[r2SCAN meta-GGA] TaSi2 (space group P6_222, hexagonal), suspended 1.07 nm diameter [2-1-10]-oriented nanowire, 30-atom Ta10Si20 repeat unit, axial transport at 300 K (remark: not checked against measurements; partly reconstructed from the ideal cut; magnetic here, unlike the bulk, perhaps spuriously; functionals differ widely on its moments): ballistic electrical conductance for a chemical potential shift of -0.2 eV = 3.67 G₀, ballistic electrical conductance for a chemical potential shift of -0.1 eV = 2.80 G₀, ballistic electrical conductance for a chemical potential shift of +0.1 eV = 2.23 G₀, ballistic electrical conductance for a chemical potential shift of +0.2 eV = 3.03 G₀
[r2SCAN meta-GGA] Re (space group P6_3/mmc, hexagonal), suspended 1.25 nm diameter [2-1-10]-oriented nanowire, 23 atoms per unit cell, T = 300 K, transport along the wire axis (remark: not checked against measurements): ballistic conductance = 18.5 G₀, G_ballistic/A = 1.17 ×10¹⁵ S/m², specific ballistic conductance (G/A) divided by its bulk value = 1.05, σ/σ_bulk in the constant relaxation time approximation with τ = τ_bulk = 0.827
[RPBE on rescaled r2SCAN geometries] Al3Hf (space group I4/mmm), free-standing 1.05 nm diameter [100] nanowire, D022 structure, 20 atoms per repeat, as Al15Hf5, 300 K, current along the wire (remark: not checked against measurements; partly reconstructed from the ideal cut): ballistic electrical conductance for a chemical potential shift of -0.2 eV = 6.48 G₀, ballistic electrical conductance for a chemical potential shift of -0.1 eV = 6.41 G₀, ballistic electrical conductance for a chemical potential shift of +0.1 eV = 6.62 G₀, ballistic electrical conductance for a chemical potential shift of +0.2 eV = 6.78 G₀
[PBEsol on rescaled r2SCAN geometries] ZrN (space group Fm-3m, cubic), suspended 1.03 nm diameter [100]-oriented nanowire, 32-atom Zr16N16 repeat unit, axial transport at 300 K (remark: not checked against measurements): ballistic electrical conductance for a chemical potential shift of -0.2 eV = 8.54 G₀, ballistic electrical conductance for a chemical potential shift of -0.1 eV = 9.60 G₀, ballistic electrical conductance for a chemical potential shift of +0.1 eV = 10.5 G₀, ballistic electrical conductance for a chemical potential shift of +0.2 eV = 11.9 G₀
[PBEsol + non-self-consistent spin-orbit coupling on rescaled r2SCAN geometries] TaC (space group Fm-3m, cubic), suspended 0.76 nm diameter [100]-oriented nanowire, 18-atom Ta9C9 repeat unit, axial transport at 300 K (remark: not checked against measurements): ballistic electrical conductance for a chemical potential shift of -0.2 eV = 5.38 G₀, ballistic electrical conductance for a chemical potential shift of -0.1 eV = 5.15 G₀, ballistic electrical conductance for a chemical potential shift of +0.1 eV = 5.00 G₀, ballistic electrical conductance for a chemical potential shift of +0.2 eV = 4.99 G₀
[PBEsol on rescaled r2SCAN geometries] AlRu (space group Pm-3m, cubic), suspended 1.83 nm diameter [110]-oriented nanowire, 84-atom Al42Ru42 repeat unit, axial transport at 300 K (remark: not checked against measurements; functionals differ widely on its moments; the k-mesh may miscount a channel): ballistic electrical conductance for a chemical potential shift of -0.2 eV = 18.5 G₀, ballistic electrical conductance for a chemical potential shift of -0.1 eV = 17.9 G₀, ballistic electrical conductance for a chemical potential shift of +0.1 eV = 14.5 G₀, ballistic electrical conductance for a chemical potential shift of +0.2 eV = 14.0 G₀
[r2SCAN meta-GGA] TaAs (space group I4_1md, tetragonal), suspended 1.62 nm diameter [110]-oriented nanowire, 58-atom Ta29As29 repeat unit, axial transport at 300 K (remark: not checked against measurements; partly reconstructed from the ideal cut; a lower structure may have been missed): ballistic electrical conductance for a chemical potential shift of -0.2 eV = 4.86 G₀, ballistic electrical conductance for a chemical potential shift of -0.1 eV = 3.29 G₀, ballistic electrical conductance for a chemical potential shift of +0.1 eV = 3.29 G₀, ballistic electrical conductance for a chemical potential shift of +0.2 eV = 3.71 G₀
[RPBE on rescaled r2SCAN geometries] Al3Cu2 (space group P-3m1, trigonal), suspended 1.16 nm diameter [2-1-10]-oriented nanowire, 30-atom Al18Cu12 repeat unit, axial transport at 300 K (remark: not checked against measurements; functionals differ widely on its moments): ballistic conductance = 7.90 G₀, G_ballistic/A = 0.555 ×10¹⁵ S/m², specific ballistic conductance (G/A) divided by its bulk value = 0.912, σ/σ_bulk in the constant relaxation time approximation with τ = τ_bulk = 0.607
[PBEsol on rescaled r2SCAN geometries] Mo3Si (space group Pm-3n, cubic), suspended 0.87 nm diameter [110]-oriented nanowire, 28-atom Mo21Si7 repeat unit, axial transport at 300 K (remark: not checked against measurements): ballistic conductance = 2.82 G₀, G_ballistic/A = 0.374 ×10¹⁵ S/m², specific ballistic conductance (G/A) divided by its bulk value = 0.486, σ/σ_bulk in the constant relaxation time approximation with τ = τ_bulk = 0.228